First-principles data

| compound | symmetry | functional | n-type conductivity effective mass [m_e] |
|---|---|---|---|
| N$_2$SrTi | No. 129 | a thermal average over PBEsol's bands (fitted to HSE06's) | 0.30 |